Simulation summary

compound, system, method, remark, result
"GaN(0001)-(2×2)-Ga_ad, clean surface", "reaction GeH4(g) → GeH3* + H* (dissociative adsorption; GeH3 goes to the Ga rest atom and H to the Ga adatom) at an adatom and the nearest rest atom (bare Ga and bare Ga), slab model with a 1.05 nm² lateral cell", RPBE//r²SCAN+rVV10, r2SCAN+rVV10 missed its lab check on barriers, activation barrier from the adsorbed state 0.63 eV; TS energy vs. separated reactants 0.75 eV; reverse activation energy 1.59 eV; overall energy barrier (largest rise from any state to a later one) 0.75 eV
alpha-quartz silica, "Te on the O site, total magnetic moment 2 μB for q = +2 and 1 μB for q = +1, metastable configuration at q = +1", r²SCAN, this method missed its lab check, (+1/+2) charge transition level above the VBM 1.05 eV; (+1/+2) charge transition level below the CBM 5.56 eV